When the reaction SiH2* → SiH* + H* (further dissociation; following SiH4 → SiH3* + H* and then SiH3* → SiH2* + H*; the grafted Si is bonded to three Ru of the surface) on bare Ru(0001) (1.01 nm² cell) is calculated with rev-vdW-DF2//r²SCAN+rVV10 (remark: not checked against measurements; a ligand had already left the adsorbed group, unlike in the equation; the starting fragment isn't quite the equation's), the reaction energy (negative = exothermic) is 0.15 eV and the reaction energy for forming the product at the most favorable site found is -0.04 eV.

We ran r²SCAN+rVV10//rev-vdW-DF2 on the reaction SiICH3* → CH3* + SiI* on Si-terminated C54-TiSi2(111) (remark: not checked against measurements) and found that its energy change of the surface reaction, each species adsorbed on its own is 0.42 eV.

When the reaction TaF5* + AlH2* → TaF4* + AlH2F* on Al-terminated Al3Ta(110) is calculated with rev-vdW-DF2 (remark: this method puts whole depositions too far uphill), the energy change of the surface reaction, each species adsorbed on its own is -0.77 eV.

When the reaction Al (adatom) + Ge (top layer) → Al (top layer) + Ge (adatom) (an adatom's exchange into the top layer) on bare Ge(001)-2×1 surface (2.56 nm² cell) is calculated with RPBE//r²SCAN+rVV10 (remark: not checked against measurements), the reaction energy (negative = exothermic) is -0.05 eV and the reaction energy for forming the product at the most favorable site found is -0.06 eV.

When the reaction acac* + HI* → Hacac* + I* on Co(0001) (Hacac: acetylacetone (enol), acac: acetylacetonate) is calculated with RPBE//rev-vdW-DF2 (remark: not checked against measurements), the energy change of the surface reaction, each species adsorbed on its own is -1.39 eV.

When the reaction O-H* + Hf(MeCp)2Me(OMe) → O-Hf(MeCp)2Me* + MeOH (Hf(MeCp)2Me(OMe) = methoxo(methyl)bis(methylcyclopentadienyl)hafnium) at a full inhibitor layer of acetic acid (bound by AcOH + OH* → C2H3O2* + H2O; 3.4 per nm²) on non-crystalline SiO2 with 4.1 surface OH groups per square nanometer (1.45 nm² cell) is calculated with HSE06-D3(BJ)//r²SCAN+rVV10 (remark: not checked against measurements; a spectator ligand has slipped on or left its metal; one patch of a glass that a learned potential made; the slab has a lower form), the reaction energy with the products still adsorbed, referenced to the separated reactants is 1.28 eV and the net reaction energy with reactants and products at infinite separation is 1.30 eV.

We ran rev-vdW-DF2 on the reaction Rh(cod)* → Rh(cyclo[CH2CH2CHCHCH2CHCHCH])* + H* on Rh(211) (cod: 1,5-cyclooctadiene) (remark: this method puts whole depositions too far uphill) and found that its energy change of the surface reaction, each species adsorbed on its own is -0.23 eV.

We ran HSE06-D3(BJ)//r²SCAN+rVV10 on the reaction [C2H3O2]* + Ru(EtCp)2 → EtCp* + [C2H3O2]Ru(EtCp) (Ru(EtCp)2 = bis(ethylcyclopentadienyl)ruthenium) at a full inhibitor layer of acetic acid (bound by AcOH + OH* → C2H3O2* + H2O; 3.4 per nm²), less one molecule per cell, on W native oxide, modeled as a-WO3 with 4.1 OH/nm² (1.46 nm² cell) (remark: not checked against measurements; its electronic state is in doubt; may be too low, as electrons probably enter the slab's coarsely sampled conduction band; one patch of a glass that a learned potential made) and found that its net reaction energy with reactants and products at infinite separation is 3.04 eV.